{"compound": "gas-phase silylation Cu(acac)2 + Si2H6 → Cu(SiH3)(acac) + SiH3OC(CH3)(CHC(CH3)(O))", "system": "acac: acetylacetonate", "method": "ωB97M-V//ωB97X-D3(BJ)", "remark": "not checked against measurements", "activation enthalpy at 298 K (from separated reactants, doublet path) [kJ/mol]": 118.8}
{"compound": "gas-phase reaction Ir(Me-amd)(CO)2 + NH3 → Ir(NH2)(CO)2 + HMe-amd", "system": "Me-amd: N,N'-dimethylacetamidinato", "method": "ωB97M(2)//PBE0-D3(BJ)", "remark": "not checked against measurements; the saddle lies below the separated products; the reactants first form a complex; the barrier from the reactants' complex may be much higher", "activation enthalpy at 298 K (one step, from separated reactants) [kJ/mol]": -14.7}
{"compound": "gas-phase reaction ScBr3 + H2O → ScBr2(OH) + HBr", "method": "r2SCAN-D4//PBE0-D3(BJ)", "remark": "not checked against measurements; the saddle lies below the separated products; the reactants first form a complex; the barrier from the reactants' complex may be much higher", "activation enthalpy at 298 K (one step, from separated reactants) [kJ/mol]": -24.7}
{"compound": "gas-phase reaction B(NEtMe)3 → BH(NEtMe)2 + MeN=CHMe", "method": "ωB97M(2)//PBE0-D3(BJ)", "remark": "not checked against measurements", "activation enthalpy at 298 K (one step) [kJ/mol]": 287.2}